substitution of NO₃⁻ for H₂O in aqueous [Au(H₂O)₄]³⁺ to form [Au(NO₃)(H₂O)₃]²⁺, ligand, in any protonation state: nitrate
functional: DLPNO-CCSD(T)/CBS//B3LYP-D4 plus ωB97M-V/SMD solvation with no outer waters
remark: the same calculation in ωB97M-V/SMD missed its lab check; the method's mean absolute error on like measurements is 9.5 log units
log stability constant (log₁₀ K) at 25 °C: 14.6

binding of F⁻ to [YF₂(H₂O)₆]⁺ in water to give [YF₃(H₂O)₄] and 2 H₂O
functional: PBE0-D3(BJ)/SMD//B3LYP-D4 with 12 explicit outer waters
remark: the same calculation in ωB97M-V/SMD missed its lab check; the method's mean absolute error on like measurements is 2.2 log units
log stability constant (log₁₀ K) at 25 °C: 3.9

[NiF(H₂O)₅]+ + F- = [NiF₂(H₂O)₄] + H₂O (aqueous)
functional: ωB97M-V/SMD//B3LYP-D4 with 12 explicit outer waters
remark: this method missed its lab check; the method's mean absolute error on like measurements is 1.8 log units
log stability constant (log₁₀ K) at 25 °C: -1.4
standard Gibbs free energy of reaction at 25 °C: 7.9 kJ/mol

solution-phase equilibrium C₄H₅NO₄²⁻ + [Zn(H₂O)₆]²⁺ ⇌ [Zn(C₄H₅NO₄)(H₂O)₃]⁰ + 3 H₂O (solvent: water), ligand, in any protonation state: iminodiacetate
functional: r2SCAN-D4/SMD//B3LYP-D4 with no outer waters
remark: the same calculation in ωB97M-V/SMD missed its lab check; the method's mean absolute error on like measurements is 8.8 log units
log stability constant (log₁₀ K) at 25 °C: 19.4

solution-phase equilibrium C₂O₄²⁻ + [Pt(H₂O)₄]²⁺ ⇌ [Pt(C₂O₄)(H₂O)₂]⁰ + 2 H₂O (solvent: water), ligand, in any protonation state: oxalate
functional: DLPNO-CCSD(T)/CBS//B3LYP-D4 plus ωB97M-V/SMD solvation with no outer waters
remark: the same calculation in ωB97M-V/SMD missed its lab check; the method's mean absolute error on like measurements is 9.5 log units
log stability constant (log₁₀ K) at 25 °C: 27.9

[Cr(H₂O)₆]³⁺(aq) + F⁻(aq) ⇌ [CrF(H₂O)₅]²⁺(aq) + H₂O
functional: ωB97M-V/SMD//B3LYP-D4 with 12 explicit outer waters
remark: this method missed its lab check; the method's mean absolute error on like measurements is 1.8 log units
log stability constant (log₁₀ K) at 25 °C: 4.8
standard Gibbs free energy of reaction at 25 °C: -27.2 kJ/mol

formation of [In(C₂H₇NO)(H₂O)₄]³⁺ from [In(H₂O)₆]³⁺ and C₂H₇NO in aqueous solution with release of 2 H₂O, ligand, in any protonation state: ethanolamine
functional: ωB97M-V/C-PCM//B3LYP-D4 with no outer waters
remark: the same calculation in ωB97M-V/SMD missed its lab check
log stability constant (log₁₀ K) at 25 °C: 12.2

the aqueous equilibrium [Au(NH3)2(H2O)2]³⁺ + NH3 ⇌ [Au(NH3)3(H2O)]³⁺ + H2O
functional: r2SCAN-D4/SMD//B3LYP-D4 with 12 explicit outer waters
remark: the same calculation in ωB97M-V/SMD missed its lab check; the method's mean absolute error on like measurements is 1.9 log units; a structure keeps a stray imaginary mode
log stability constant (log₁₀ K) at 25 °C: 11.5

aqueous-phase ligand exchange [Ni(C₂H₄NO₂)(H₂O)₄]⁺ + C₂H₄NO₂⁻ → [Ni(C₂H₄NO₂)₂(H₂O)₂] + 2 H₂O, ligand, in any protonation state: glycinate
functional: ωB97M-V/SMD//B3LYP-D4 with no outer waters
remark: this method missed its lab check; the method's mean absolute error on like measurements is 8.1 log units
log stability constant (log₁₀ K) at 25 °C: 10.7
standard Gibbs free energy of reaction at 25 °C: -61.2 kJ/mol

aqueous complexation reaction Cd(HO₂)(H₂O)₅⁺ + HO₂⁻ = Cd(HO₂)₂(H₂O)₄⁰ + H₂O, ligand, in any protonation state: peroxide
functional: ωB97M-V/C-PCM//B3LYP-D4 with no outer waters
remark: the same calculation in ωB97M-V/SMD missed its lab check; a structure keeps a stray imaginary mode
log stability constant (log₁₀ K) at 25 °C: 13.0

the aqueous equilibrium [Bi(H2O)8]³⁺ + C2H7NO ⇌ [Bi(C2H8NO)(OH)(H2O)5]³⁺ + 2 H2O, ligand, in any protonation state: ethanolamine
functional: ωB97M-V/SMD//B3LYP-D4 with no outer waters
remark: this method missed its lab check; the method's mean absolute error on like measurements is 8.1 log units
log stability constant (log₁₀ K) at 25 °C: 6.6
standard Gibbs free energy of reaction at 25 °C: -37.8 kJ/mol

aqueous ligand substitution [PbF₂(H₂O)] + F⁻ → [PbF₃]⁻ + H₂O
functional: PBE0-D3(BJ)/SMD//B3LYP-D4 with no outer waters
remark: the same calculation in ωB97M-V/SMD missed its lab check; the method's mean absolute error on like measurements is 8.8 log units
log stability constant (log₁₀ K) at 25 °C: 11.8

displacement of 3 H₂O from aqueous [In(H₂O)₆]³⁺ by one C₆H₈N₃O₂⁻ anion to form [In(C₆H₈N₃O₂)(H₂O)₃]²⁺, ligand, in any protonation state: L-histidinate
functional: r2SCAN-D4/SMD//B3LYP-D4 with no outer waters
remark: the same calculation in ωB97M-V/SMD missed its lab check; the method's mean absolute error on like measurements is 8.8 log units
log stability constant (log₁₀ K) at 25 °C: 25.8

[Cu(C₂H₃O₂)(H₂O)](aq) + C₂H₃O₂⁻(aq) ⇌ [Cu(C₂H₃O₂)₂]⁻(aq) + H₂O, ligand, in any protonation state: acetate
functional: ωB97M-V/SMD//B3LYP-D4 with 12 explicit outer waters plus a DLPNO-CCSD(T) correction found without them
remark: the same calculation in ωB97M-V/SMD missed its lab check; the method's mean absolute error on like measurements is 2.3 log units
log stability constant (log₁₀ K) at 25 °C: 1.3

aqueous complexation reaction [Co(H₂O)₆]2+ + C₆H₅N₃ = [Co(C₆H₅N₃)(H₂O)₅]2+ + H₂O, ligand, in any protonation state: benzotriazole
functional: r2SCAN-D4/SMD//B3LYP-D4 with no outer waters
remark: the same calculation in ωB97M-V/SMD missed its lab check; the method's mean absolute error on like measurements is 8.8 log units
log stability constant (log₁₀ K) at 25 °C: 0.9

the aqueous equilibrium [Ag(H2O)4]⁺ + C5H7O2⁻ ⇌ [Ag(C5H7O2)(H2O)2] + 2 H2O, ligand, in any protonation state: acetylacetonate
functional: PBE0-D3(BJ)/SMD//B3LYP-D4 with 12 explicit outer waters
remark: the same calculation in ωB97M-V/SMD missed its lab check; the method's mean absolute error on like measurements is 2.2 log units
log stability constant (log₁₀ K) at 25 °C: 4.4